First-principles data

Q: What does GGA-PBEsol give for the band of the Si-O stretch of OH bonded to Si (mixed with the bend of OH bonded to Si; the highest in wavenumber of 3 such; one mode per cell) at the reacting site after the step O-H* + HfCl4 → O-HfCl3* + HCl on amorphous SiO₂ with 4.1 OH/nm² (1.5 nm² cell) (remark: such values missed their lab check in r2SCAN+rVV10; one small patch, and a learned potential made the glass; the product may have lower forms)?
A: The harmonic wavenumber is 1052 cm-1.

Q: What does r2SCAN+rVV10 give for the band of the Si-Si stretch of SiH2 bonded to Cl and Si (mixed with the motion of the slab's own bonds; one mode per cell) at the reacting site after the step SiH2Cl2(g) → SiH2Cl* + Cl* (at two neighbouring top atoms (bare Si and bare Si)) on otherwise hydrogen-covered silicon (111) face (1.2 nm² cell) (remark: the product may have lower forms; less sure, as it couples to atoms that were held)?
A: The harmonic wavenumber is 446 cm-1 and the harmonic wavenumber with D in place of H is 437 cm-1.

Task: estimate the r2SCAN+rVV10 result for the band of the C-H stretch of CH3 bonded to Si (the lower in wavenumber of 2 such; one mode per cell) at the reacting site after the step SiMe3Cl → SiMe3* + Cl* on bare α-Al2O3(0001) (1.4 nm² cell) (remark: such values missed their lab check in r2SCAN+rVV10; other bonds also changed, which the equation doesn't show; the product may have lower forms).
Answer: harmonic wavenumber 2844 cm-1, anharmonic wavenumber (Morse estimate) 2717 cm-1 and harmonic wavenumber with D in place of H 2067 cm-1

Q: What does GGA-PBEsol give for the band of the rock of CH3 bonded to Ir (2 modes per cell) at the reacting site before the step Me* + H* → CH4 (earlier: CH4 dissociates at a bond to H) on clean Ir(111) (1.0 nm² cell) (remark: such values missed their lab check in r2SCAN+rVV10)?
A: The harmonic wavenumber (intensity-weighted mean) is 726 cm-1.

Task: estimate the rev-vdW-DF2 result for the band of the twist of CH2 bonded to three Ru (mixed with the antisymmetric Ru-C stretch of CH2 bonded to three Ru; one mode per cell) at the reacting site after the step Me* → CH2* + H* (earlier: Me is adsorbed alone) on clean Ru(0001) (1.0 nm² cell) (remark: such values missed their lab check in r2SCAN+rVV10; the product may have lower forms).
Answer: harmonic wavenumber 421 cm-1

Task: estimate the r2SCAN+rVV10 result for the band of the antisymmetric Mo-Cl stretch of Cl bonded to Mo (one mode per cell) at the reacting site after the step N-MoCl4* + NH3 → N-MoCl3(NH2)* + HCl (earlier: MoCl5 binds at N-H and loses Cl as HCl; one surface proton had also moved) on β-Si₃N₄(0001) with 6.0 NH₂/nm² and 6.0 NH/nm² (1.5 nm² cell) (remark: such values missed their lab check in r2SCAN+rVV10; the product may have lower forms; less sure, as it couples to atoms that were held).
Answer: harmonic wavenumber 325 cm-1 and harmonic wavenumber with D in place of H 324 cm-1

Q: What does r2SCAN+rVV10 give for the band of the symmetric Zn-F stretch of F bonded to two Zn (4 modes per cell) on fluorinated wurtzite ZnO(10-10), with 11.9 F per nm² (1.3 nm² cell) (remark: such values missed their lab check in r2SCAN+rVV10)?
A: The harmonic wavenumber (intensity-weighted mean) is 439 cm-1.

Task: estimate the r²SCAN result for a defect pair of a Ti-on-Mg substitution and a H interstitial defect in magnesium oxide (MgO) in #225 (charge +1, C3v symmetry, local vibrational mode: the 2nd highest of 2, 2-fold degenerate).
Answer: harmonic wavenumber 1484 cm-1 and harmonic wavenumber (D in place of the defect's H) 1074 cm-1

Task: estimate the r²SCAN result for a defect pair of a Si-on-Al substitution and a N self-interstitial in 2H-AlN (charge +1, Cs symmetry, local vibrational mode: the 2nd highest of 2, mostly of atoms other than the defect's N and Si, in a phonon gap) (remark: its lab check passed, but had no case like this).
Answer: harmonic wavenumber 605 cm-1 and harmonic wavenumber (³⁰Si in place of ²⁸Si at the defect's Si) 605 cm-1

Q: What does rev-vdW-DF2 give for the band of the Hf-O stretch of OH bonded to two Hf (one mode per cell) at the reacting site after the step O-H* + HfCl4 → O-HfCl3* + HCl on amorphous HfO2 with 6.7 OH per nm² (1.2 nm² cell) (remark: such values missed their lab check in r2SCAN+rVV10; one small patch, and a learned potential made the glass; the product may have lower forms; less sure, as it couples to atoms that were held)?
A: The harmonic wavenumber is 527 cm-1.

Task: estimate the r2SCAN+rVV10 result for the band of the antisymmetric Mo-O stretch of O bonded to three Mo (the lower in wavenumber of 2 such; one mode per cell) at the reacting site after the step OH* → O* + H* (earlier: OH is adsorbed alone) on bare Mo(110) (1.1 nm² cell) (remark: such values missed their lab check in r2SCAN+rVV10; the product may have lower forms).
Answer: harmonic wavenumber 349 cm-1 and harmonic wavenumber with D in place of H 349 cm-1

Task: estimate the r²SCAN result for a defect pair of a Be-on-Ga substitution and a Li interstitial defect in cubic GaAs (charge 0, C3v symmetry, local vibrational mode: the 2nd highest of 4, 2-fold degenerate) (remark: may depend on the cell's size and k-points).
Answer: harmonic wavenumber 411 cm-1 and harmonic wavenumber (⁶Li in place of ⁷Li at the defect's Li) 414 cm-1